DFT results

When D019 Ti$_{3}$Ga (P6$_{3}$/mmc) is calculated with DFT (r2SCAN), the spectral bandwidth of optical hyperbolicity is 0.00 eV, the CIE 1976 a,b chroma is 3, the L* is 79, the color coordinate a* is 0.00, the CIE b* is 3 and the smallest principal plasma frequency ħω_p is 1.95 eV.